{"formula": "ZrO2(-111) (monoclinic, clean surface)", "case": "surface Zr atom (bonded to 6 O, and to N of the adsorbate; 0.9 Å below the adsorbate-free surface's top heavy atom; one of 3 alike) beside the adsorbed product of the step Hf(NMe2)4 → Hf(NMe2)3* + NMe2*, surface concentration Γ = 0.75 nm⁻²", "xc": "PBEsol ΔSCF on r²SCAN+rVV10 geometries", "remark": "its lab check passed, but had no case like this; the product may have lower forms; less sure for a transition metal in a compound", "core-level Zr 3d5/2 binding-energy shift (relative to the substrate's own line) [eV]": -0.14}